First-principles data

## Ge1 O6 Te2 (No. 14), germanium–tellurium anti-site defect pair, charge: 0
r2SCAN results
ΔE for site exchange of a nearby atom pair: 3.67 eV

## (10-10)-oriented calcite-type nickelous carbonate surface, outermost layer O, subsurface NiCO
r2SCAN+U results
surface energy per unit area: 1.09 J/m^2